[r2SCAN] Heusler TiRu2Al: electron-phonon mass enhancement parameter λ = 0.519, electron mean free path at 300 K = 3.937 nm
[PBEsol] TiW3 (space group No. 71): electron-phonon mass enhancement parameter λ = 0.318, electron mean free path at 300 K = 10.15 nm